- amorphous Ga-Zn-O with Ga:Zn = 1:2, Zn atom (neighbours O at 1.90, 1.94 and 2.09 Å; H at 1.68 Å; nearest metal Zn at 3.04 Å; 1.68 Å from the defect) at an O vacancy holding one H (charge +1; as H on metal; the missing O was bonded to 1 Ga and 3 Zn; nearest metals Zn at 1.7 Å, Zn at 2.3 Å, Zn at 2.5 Å, Zn at 2.6 Å and Ga at 3.3 Å): LAK ΔSCF on r²SCAN geometries (remark: not checked against measurements; a learned potential made the glass; includes a lasting rearrangement of the glass; without the cell's charged background, about 0.2 eV higher per unit of positive charge) Zn 2p core-level binding energy shift relative to the Zn average in the defect-free film -0.04 eV
- ZnSe (zinc(II) selenide), selenium divacancy (v_Se–v_Se), charge +2, atom: Zn with 3 Se at 2.36 to 2.38 Å, 3.1 Å from the defect: HSE06 ΔSCF on r²SCAN geometries (remark: such values missed their lab check, which had only other elements) Zn 2p core-level shift relative to the perfect crystal 1.25 eV